Simulation summary

formula & space group & case & observed & functional & remark & result \\
\hline
InGaAlSb$_{3}$ & Imm2, #44 & - & - & MACE-MPA-0 (machine-learned potential) & - & E$_{form}$ -0.14 eV atom⁻¹ \\
Ga$_{3}$As$_{2}$Sb (11$\bar{2}$0) surface & P3m1, #156 & d$_{slab}$ = 6.3 Å & - & PBE & - & calculated band gap E$_{g}$ 0.31 eV \\
MgZnSSe & R3m & (11-20) surface, 4.0 Å film & - & PBE & - & surface formation energy 0.29 J/m^2 \\
Al$_{8}$GeP$_{7}$ & P$\bar{4}$m2, #115 & two solute atoms far from each other & - & PBE & doubtful & E(pair) − E(isolated defects) -0.213 eV \\
CuPt-ordered InGaP$_{2}$ (11$\bar{2}$0) surface & R3m, #160 & d$_{slab}$ = 6.0 Å & - & PBEsol & - & ionisation energy 5.30 eV \\
barite-type KO$_{4}$Cl (001) surface & - & d$_{slab}$ = 7.3 Å & bulk KO4Cl (Pnma): band gap 6.0 eV (approximate value) & HSE06@PBE & - & calculated band gap E$_{g}$ 7.65 eV \\
BaFe2S3 & Cmcm & (110) surface, 20.3 Å film & - & PBE & doubtful & average nearest-neighbor distance ⟨d$_{NN}$⟩ 2.343 Å; film thickness t from the outermost nuclear positions 19.08 Å; shortest nearest-neighbor distance 2.154 Å \\
Mg2CdZn3O6 & P3m1 & Ga substituting for Cd, 1 in 4 & - & PBEsol & doubtful: it includes the strain energy of another functional's geometry & substitution energy 0.02 eV \\